- amorphous Sc2O3, reaction Sc-O + H2O → Sc-OH + H-O of one molecule with one Sc-O bond, at one 2.11 Å bond picked for a low transition state and for a low product, with the attacked Sc bonded to 6 O, and the leaving O to 4 Sc at angles of 101°, 104° and 113° to the bond, in the product: r2SCAN+rVV10 (remark: a learned potential made the glass; other bonds change too; the attacked bond doesn't fully break) q_Bader(attacked Sc) 2.10 e, net atomic charge of the leaving O from Bader analysis -1.40 e, Bader charge of the oxygen from the molecule -1.30 e, Bader charge on the transferred H atom 0.62 e